| compound | case | functional | remark | result |
|---|---|---|---|---|
| amorphous In-Ga oxide (In:Ga = 1:1) | Ga atom (bonded to 4 O; 3.86 Å from the defect) at an O vacancy holding one H (charge -1; as H on metal; the missing O was bonded to 3 In and 1 Ga; nearest metals Ga at 1.5 Å, In at 2.4 Å, In at 2.4 Å, In at 2.5 Å and Ga at 3.6 Å) | HSE06 on r²SCAN geometries | such values missed their lab check; a learned potential made the glass; it may ionize in a larger cell; metals trap two of the electrons, and in HSE06 such forms are almost never as stable as charge +1 | C_Q(⁷¹Ga) 15.9 MHz |
| amorphous In-Ga oxide (In:Ga = 1:2) | Ga atom (bonded to 4 O; 3.79 Å from the defect) at an O vacancy (charge +2; the missing O was bonded to 1 In and 2 Ga; nearest metals Ga at 1.8 Å, In at 2.1 Å, Ga at 2.6 Å, Ga at 3.2 Å and In at 3.3 Å) | r²SCAN | such values missed their lab check; a learned potential made the glass; includes a lasting rearrangement of the glass | C_Q(⁷¹Ga) 10.0 MHz; asymmetry parameter of the nuclear quadrupole interaction 0.25 |
| amorphous indium gallium zinc oxide with an atomic ratio of In:Ga:Zn = 3:1:2 | Ga atom (bonded to 4 O; to 5 O without the defect; 1.84 Å from the defect) at an O vacancy (charge 0; the missing O was bonded to 3 In and 1 Ga; nearest metals In at 1.5 Å, Ga at 1.8 Å, In at 2.3 Å, In at 2.4 Å and Zn at 3.0 Å) | LAK on r²SCAN geometries | such values missed their lab check; a learned potential made the glass; it may ionize in a larger cell; the sign means little, as η is near 1 | C_Q(⁷¹Ga) -13.8 MHz |
| amorphous indium gallium zinc oxide with an atomic ratio of In:Ga:Zn = 1:2:1 | Ga atom (bonded to 4 O; 2.64 Å from the defect) at interstitial H (charge -1; as a hydroxyl; nearest metals Zn at 2.3 Å, Zn at 2.4 Å, Ga at 2.6 Å, Zn at 2.8 Å and Ga at 3.1 Å) | r²SCAN | such values missed their lab check; a learned potential made the glass; metals trap two of the electrons, and in HSE06 such forms are almost never as stable as charge +1 | C_Q(⁷¹Ga) -17.3 MHz; asymmetry parameter of the nuclear quadrupole interaction 0.69 |
| amorphous indium gallium zinc oxide with an atomic ratio of In:Ga:Zn = 1:4:1 | Ga atom (bonded to 5 O; 3.14 Å from the defect) at interstitial H (charge -1; as H on metal; nearest metals Zn at 1.8 Å, In at 1.9 Å, Ga at 2.9 Å, Zn at 2.9 Å and In at 3.1 Å) | r²SCAN | such values missed their lab check; a learned potential made the glass; usually not the lowest form at this charge | C_Q(⁷¹Ga) 12.9 MHz; asymmetry parameter of the nuclear quadrupole interaction 0.84 |
| amorphous indium gallium zinc oxide with an atomic ratio of In:Ga:Zn = 2:3:1 | Ga atom (with a share of the trapped electrons; neighbours O at 1.93, 1.97, 2.04 and 2.25 Å; nearest metal Ga at 2.38 Å; 4.48 Å from the defect) at interstitial H (charge -1; as a hydroxyl; nearest metals Ga at 2.1 Å, Ga at 2.3 Å, In at 2.4 Å, Zn at 2.7 Å and Zn at 3.2 Å) | HSE06 on r²SCAN geometries | such values missed their lab check; a learned potential made the glass; the structure isn't a minimum in HSE06; metals trap two of the electrons, and in HSE06 such forms are almost never as stable as charge +1 | C_Q(⁷¹Ga) -14.3 MHz; asymmetry parameter of the nuclear quadrupole interaction 0.78 |
| amorphous ternary oxide containing indium and gallium in a mole ratio of 1 to 5 | Ga atom (neighbours O at 1.84, 1.90 and 1.90 Å; H at 1.53 Å; nearest metal Ga at 3.00 Å; 1.53 Å from the defect) at interstitial H (charge -1; as H on metal; nearest metals Ga at 1.5 Å, Ga at 2.7 Å, Ga at 2.9 Å, In at 3.2 Å and Ga at 3.3 Å) | HSE06 on r²SCAN geometries | such values missed their lab check; a learned potential made the glass; usually not the lowest form at this charge; includes a lasting rearrangement of the glass | C_Q(⁷¹Ga) -29.0 MHz; asymmetry parameter of the nuclear quadrupole interaction 0.67 |
| amorphous ternary oxide containing gallium and zinc in a mole ratio of 1 to 2 | Ga atom (with a share of the trapped electrons; neighbours O at 1.91, 1.93 and 2.00 Å; nearest metal Zn at 2.47 Å; 1.42 Å from the defect) at an O vacancy (charge 0; the missing O was bonded to 1 Ga and 3 Zn; nearest metals Ga at 1.4 Å, Zn at 2.0 Å, Zn at 2.4 Å, Zn at 2.5 Å and Ga at 3.4 Å) | LAK on r²SCAN geometries | such values missed their lab check; a learned potential made the glass; includes a lasting rearrangement of the glass | C_Q(⁷¹Ga) -28.3 MHz; asymmetry parameter of the nuclear quadrupole interaction 0.64 |
| amorphous Ga2O3 | Ga atom (bonded to 5 O at 1.87 to 1.99 Å), defect-free, quenched sample 5 | r²SCAN with semicore states | such values missed their lab check; a learned potential made the glass | C_Q(⁷¹Ga) -8.2 MHz |
| amorphous ternary oxide containing indium and gallium in a mole ratio of 2 to 1 | Ga atom (bonded to 5 O at 1.84 to 2.09 Å), no defects, quench #4 | LAK on r²SCAN geometries | such values missed their lab check; a learned potential made the glass | C_Q(⁷¹Ga) 23.3 MHz |
| amorphous indium gallium zinc oxide with an atomic ratio of In:Ga:Zn = 3:2:1 | Ga atom (bonded to 4 O; 3.46 Å from the defect) at interstitial H (charge -1; as H on metal; nearest metals In at 1.8 Å, Zn at 2.1 Å, Ga at 2.7 Å, Zn at 3.1 Å and Ga at 3.5 Å) | HSE06 on r²SCAN geometries | such values missed their lab check; a learned potential made the glass; usually not the lowest form at this charge | C_Q(⁷¹Ga) 11.5 MHz |
| amorphous ternary oxide containing gallium and zinc in a mole ratio of 5 to 1 | Ga atom (bonded to 4 O at 1.81 to 1.85 Å) (the 3rd highest in coupling of 3 such), no defects, quench #6 | LAK on r²SCAN geometries | such values missed their lab check; a learned potential made the glass | C_Q(⁷¹Ga) -13.9 MHz |